First-principles data

When a Ga atom (bonded to 4 O; to 5 O without the defect; 3.59 Å from the defect) at an O vacancy (charge 0; the missing O was bonded to 3 Ga; nearest metals Ga at 1.4 Å, Ga at 1.7 Å, Ga at 1.9 Å, Zn at 3.5 Å and Zn at 3.5 Å) in amorphous phase of In-Ga-Zn-O with 1:3:2 cation stoichiometry is calculated with r2SCAN (remark: not checked against measurements; a learned potential made the glass; with the core hole its sign may differ), the Ga 1s binding energy shift in the initial-state approximation, relative to the Ga mean in the pristine film is -0.24 eV and the change in the atom's initial-state Ga 1s binding energy on introducing the defect is -0.09 eV. We ran ωB97X-D3(BJ) on gaseous P4⁺ (doublet, cation of: tetraphosphorus) and found that its harmonic normal-mode frequency no. 1 of 6 counted from the lowest is 280 cm⁻¹, its harmonic normal-mode frequency no. 2 of 6 counted from the lowest is 338 cm⁻¹, its harmonic normal-mode frequency no. 3 of 6 counted from the lowest is 370 cm⁻¹, its harmonic normal-mode frequency no. 4 of 6 counted from the lowest is 544 cm⁻¹, its harmonic normal-mode frequency no. 5 of 6 counted from the lowest is 545 cm⁻¹ and its harmonic normal-mode frequency no. 6 of 6 counted from the lowest is 659 cm⁻¹. We ran ωB97M-V/C-PCM//B3LYP-D4 on Si-Si bond scission by OH⁻(aq) across the SiF-Si dimer of the H-passivated Si9 cage cut from Si(100) to model silicon (3 added explicit waters, c(etchant) = 1 mol/L, along the associative path) (remark: this method missed its lab check) and found that its Gibbs free energy of the product complex relative to the separated reactants at 25 °C is -113.3 kJ/mol. We ran HSE06 on r2SCAN+rVV10 geometries on monoclinic HfO2, space group P21/c, with Ti substituted on 6.25% of the cation sublattice (on a (001) polar-phase template at -1% epitaxial strain, in its own energetically favored orientation, one Hf30Ti2O64 quasirandom configuration) (remark: not checked against measurements) and found that its relative energy with respect to the ferroelectric Pca2_1 film is -61.0 meV per formula unit. When MoCl2(CO)2⁻(g) → MoCl(CO)2⁻(g) + Cl(g) is calculated with ωB97M-V//ωB97X-D3(BJ) (remark: not checked against measurements), the fragmentation energy at 0 K is 4.45 eV. When a C atom (in C12H27HfO3; bonded to O and 3 C; one of 3 alike) of the adsorbed product of the step O-H* + Hf(OtBu)4 → O-Hf(OtBu)3* + tBuOH on hydroxylated monoclinic HfO2 (-111) facet with 2.3 terminal OH and 2.3 μ-OH groups per nm² (0.76 nm⁻² coverage) is calculated with HSE06 ΔSCF on r2SCAN+rVV10 geometries (remark: not checked against measurements; the product may have lower forms), the core-level C 1s binding-energy shift (relative to C bonded to O and 3 C in gaseous Hf(OtBu)4) is 0.08 eV. We ran ωB97M-V/SMD//B3LYP-D4 on the third transition state in the aqueous cleavage of the Si-O bond of SiF3-OSi(OH)F2 (a cluster model of SiO2) by F⁻ (3 further explicit waters, etchant at 1 mol/L, associative path; at this point: H transfer) and found that its WBI of the Si–O bond to the leaving group is 0.35, its intrinsic atomic orbital partial charge on the central silicon atom is 1.97 e and its IAO charge on the leaving O is -0.93 e. We ran r2SCAN on r2SCAN+rVV10 geometries on a free-standing (001) film of 6 cation layers cut from brookite (Pbca) TiO2 (indexed on a 9.2 × 5.4 × 5.1 Å cell, with 3 H2O taken up on each face per 50 Å² cell) (remark: not checked against measurements; sensitive to the arrangement of H) and found that its abs(E_vac(top face) − E_vac(bottom face)) is 0.00 eV. When the gas-phase protolysis RhCl3 + CH3OH → Rh(CH3O)Cl2 + HCl is calculated with ωB97X-D3(BJ), the distance between the newly bonded Rh and O atoms in the first product is 1.79 Å, the Mayer bond index for the Rh-O bond formed in the first product is 1.03, the Hirshfeld stockholder charge on the first product's rhodium atom is 0.48 e, the H-Cl distance (new bond, second product) is 1.28 Å and the Mayer bond order of the second product's new hydrogen–chlorine bond is 0.99. We ran B2GP-PLYP-D3(BJ)//ωB97X-D3(BJ) on the gas-phase dissociative electron attachment e⁻ + V(NMe2)4 → V(NMe2)3⁻ + NMe2 (remark: not checked against measurements) and found that its E_th (thermochemical, 0 K) is 2.87 eV. We ran PBEsol on a single Mo adatom on Ru(0001) with a quarter monolayer of S (remark: not checked against measurements; the added element's arrangement is assumed) and found that its hopping barrier along the easiest diffusion direction is 0.882 eV. We ran TASK on r2SCAN+rVV10 geometries on a shorted capacitor of wurtzite Al0.67Sc0.33N (0001) between B-ended ZrB2(0001) electrodes (8 cation planes thick, ordered alloy with zigzag chains of the rarer cation, AlB2-type ZrB2 strained to fit the film, abrupt single-domain model) (remark: the same calculation in HSE06 missed its lab check) and found that its conduction-band offset from the electrode Fermi level (P away from the interface) is 1.57 eV, its electron barrier height for polarization directed toward the interface is 2.77 eV, its φ_Bp at the interface where P points from the electrode into the film is 2.58 eV and its hole barrier height for polarization directed toward the interface is 1.38 eV. We ran r2SCAN-D4/SMD//B3LYP-D4 with no outer waters and a literature proton hydration energy on aqueous-phase ligand substitution ([Sb(OH)6]⁻ + Cl⁻ + H⁺ ⇄ [SbCl(OH)5]⁻ + H2O) (remark: not checked against measurements, and ωB97M-V/SMD's mean absolute error on binding constants is 8.1 log units) and found that its decimal logarithm of the equilibrium constant K at 25 °C is 9.7. When gaseous MoCl(CO)4 (name: tetracarbonylchloromolybdenum) is calculated with ωB97M-V without VV10//ωB97X-D3(BJ) (remark: not checked against measurements), the static electronic polarizability (α_xx + α_yy + α_zz)/3 is 18.5 Å^3. We ran scalar-relativistic PBE0 on the chlorine–bromine neutral-atom pair in isolation (lowest state found, impact parameter b = 0, vs. E_cm) (remark: not checked against measurements) and found that its classical turning point at 1 eV is 1.704 Å, its classical turning point at 3 eV is 1.632 Å, its classical turning point at 10 eV is 1.482 Å, its classical turning point at 30 eV is 1.285 Å, its classical turning point at 100 eV is 1.026 Å and its classical turning point at 300 eV is 0.762 Å. We ran PBEsol ΔSCF on r2SCAN+rVV10 geometries on a B atom (bonded to 3 Cl, and to Ir of the surface) of intact adsorbed BCl3 on adsorbate-free Ir (111) facet (0.98 nm⁻² coverage) (remark: its lab check passed, but had no case like this; at best metastable, as a reacted form is lower) and found that its B 1s core-level binding energy relative to E_F (calibrated against one experimental peak) is 191.05 eV. We ran rev-vdW-DF2 on the reaction MoO2(C2H5)Cl* + H* → MoO2Cl* + C2H6* on the Mo(110) surface (remark: this method missed its lab check; further bonds break past the saddle) and found that its reaction barrier referenced to the separately adsorbed reactants is 1.20 eV. We ran ωB97M-V//ωB97X-D3(BJ) on gaseous InMe2(NH2) (name: amidodimethylindium) and found that its energy of the relaxed cation relative to the cation at the neutral geometry is -0.73 eV. When gaseous OsCp (name: (cyclopentadienyl)osmium) is calculated with r2SCAN-D4//ωB97X-D3(BJ) (remark: not checked against measurements; a structure keeps a stray imaginary mode; a ground state's spin is unsure), the adiabatic electron affinity (EA_a) is 0.84 eV. We ran r2SCAN + T-matrix and Boltzmann transport on interstitial F in 4H-SiC (P63mc) (4H polytype, charge -1, no free-carrier scattering, 1e20 defects/cm³) (remark: this method missed its lab check on dopants that give free carriers; the defect's scattering is probably a little low) and found that its 300 K lattice thermal conductivity k_⊥c is 312 W/mK and its κ_L ∥ c at 300 K is 267 W/mK. When the Pd(001)/P4mm-BaTiO3(001)/Pd(001) junction in short circuit (film of 16 cation planes, TiO2 (bottom) and BaO (top) terminations, fcc Pd electrodes coherently strained to the film, sharp interfaces, monodomain, spontaneously switched from P down to P up) is calculated with RPBE on r2SCAN+rVV10 geometries (remark: the same calculation in HSE06 missed its lab check), the conduction-band offset from the electrode Fermi level (P away from the interface) is 0.48 eV, the electron barrier height for polarization directed toward the interface is 0.62 eV, the φ_Bp at the interface where P points from the electrode into the film is 1.43 eV and the hole barrier height for polarization directed toward the interface is 1.29 eV. When the etch step (*Si)2(*SiF)Si• + SF6(g) → (*Si)2(*SiF)SiF + SF5(g) (the dangling bond taking F from SF6) on (2×1) Si(100) with F on every dimer atom, one each (periodic surface cell, 1.18 nm² in area) is calculated with HSE06-D3(BJ)//r2SCAN+rVV10 with a CCSD(T) cluster correction (remark: this method missed its lab check on barriers; semilocal DFT tends to lower or remove radicals' barriers), the E_a from the adsorbed state is 1.02 eV, the saddle-point energy relative to the separated reactants is 0.79 eV and the E_a,overall (largest rise from any state to a later one, incl. desorption) is 1.02 eV. We ran HSE06 on a vacancy–carbon defect pair (v_Si–C_Si) in alpha-quartz SiO2 (P3221) (charge -3, spin 1/2, about C1 symmetry, nucleus: O with 2 Si at 1.60 to 1.62 Å, part of the defect, 3.67 Å from the atom with the most spin) (remark: HSE06, which gave the structure, may spread the hole too far) and found that its oxygen-17 hyperfine interaction tensor eigenvalue closest to zero is 0.21 MHz, its ¹⁷O principal hyperfine coupling constant (middle by magnitude) is -0.25 MHz, its largest-magnitude principal value of the ¹⁷O hyperfine tensor is 0.27 MHz and its core contribution to the ¹⁷O Fermi contact term is -0.02 MHz. We ran DD-r2SCAN on La on Zr's site in ZrSiO4 (I41/amd) (in its lowest form at each charge) (remark: the supercell may bias an open shell's anisotropy; not checked against measurements) and found that its change in formation energy per unit tensile biaxial strain in the (001) plane for charge state +1 with the Fermi level at the valence band maximum is -348 meV/%, its rate of change of the formation energy with uniaxial-stress tensile strain along [100], q = +1, Fermi energy at the valence band edge, lowest value over orientations is -186 meV/% and its formation energy change per unit tensile strain under [100] uniaxial stress, highest value over orientations, q = +1, E_F at the valence band maximum is -145 meV/%.